Calculated properties

Formula	Symmetry	Case	Method	Remark	Result
Ni₅Cu(101) surface	#123	4.8 Å thick	DFT-r2SCAN	-	specific surface energy 2.35 J m⁻²
Fe₂Co₄PdPt₅	#8	-	SevenNet-l3i5 (machine-learned potential)	-	formation energy 0.06 eV atom⁻¹
TiSi2-type RuAl₂(001) surface	-	6.6 Å thick	DFT (LDA)	-	vacuum work function 4.50 eV
ordered W₀.₂Mo₀.₈S₀.₈Se₁.₂	-	substitutional antimony impurity at the selenium site (site 1 of 6) in a sheet, substituted fraction x = 1/12	DFT-r2SCAN	-	substitution energy E_sub 2.14 eV
SnO₂	-	substitutional antimony impurity at the tin site in a sheet, substituted fraction x = 1/12	DFT-r2SCAN	doubtful: two programs disagree under PBEsol	substitution energy E_sub 1.87 eV
Sc₂Pt₂Ga	#71	substitutional germanium impurity at the gallium site, substituted fraction x = 1/6	DFT-r2SCAN	-	substitution energy E_sub 0.29 eV
HfCuSn	#157	substitutional lithium impurity at the copper site, substituted fraction x = 1/9	SOGGA	-	near-Fermi-level density of states (DOS, window half-width ≈ 0.4 eV) 0.456 states/eV per atom
InAl₆P₄As₃	#160	neutral missing phosphorus atom (site 1 of 4), 42-atom supercell, elemental reference states	N12	doubtful: it includes the strain energy of another functional's geometry	formation enthalpy 4.49 eV
Ca₃SiO₄Br₂(010) surface	#2	14.6 Å thick	PBEsol+D3	-	EA 1.62 eV
Sc₅BiTe₄	#12	substitutional selenium impurity at the tellurium site (site 1 of 2), substituted fraction x = 1/12	PET-OMat-S (machine-learned potential)	-	substitution energy E_sub -1.06 eV
ZrBrCl	-	neutral antisite bromine on the chlorine sublattice in a sheet, periodic cell with 36 atoms	DFT-HSE06	-	calculated maximum gap around the Fermi energy 1.475 eV; calculated HOMO-LUMO gap 1.475 eV
Ni₂CuIn	#139	-	SevenNet-0 (machine-learned potential)	-	average volume per atom 13.2 Å³ per atom